DFT results

defect chalcopyrite CdGa$_2$Te$_4$
functional: PBEsol, with HSE06's band energies
thermopower magnitude at an electron density of 10¹⁸ cm⁻³ from the same model: 240 uV/K
DOS effective mass m*$_d$ of electrons with HSE06 band energies: 0.16 m0